DFT results

formula, case, theory, remark, result
splitting of adsorbed CH3CH2CH2CH3 into adsorbed CH3CH2CH2CH2 and one hydrogen adatom on the silicon-terminated (210) face of TiSi (axis lengths b < c < a), -, rev-vdW-DF2, this method missed its lab check, activation barrier from the adsorbed reactant 1.13 eV; energy of the transition state relative to the gas-phase reactant 0.64 eV
SiH3SiH2 adsorbed on Rh(111) precovered with 9.9 F per nm², 1.01 nm² cell, r2SCAN+rVV10//rev-vdW-DF2, the same calculation in rev-vdW-DF2 missed its lab check on clean surfaces; the slab's lower magnetic state isn't used, formation energy (against SiH4(g) and H2(g)) -2.55 eV
slab of hexagonal wurtzite Al0.86B0.14N(0001) in contact on both sides with the (0001) surface of short-circuited titanium electrodes, "8 cation planes across the film, ordered cation sublattice with zigzag chains of the minority species, film's in-plane lattice imposed on hcp Ti, no domain walls", RPBE on r2SCAN+rVV10 geometries, the same calculation in r2SCAN+rVV10 missed its lab check; an electrode reconstructed; an interface reacted; includes any change in the interface's bonding, change in the electron barrier on polarization switching (pointing away from the electrode minus toward it) -0.01 eV
gaseous Mg(SiMe3)Cl, name: chloro(trimethylsilyl)magnesium, ωB97M-V without VV10//ωB97X-D3(BJ), -, dipole moment 2.99 D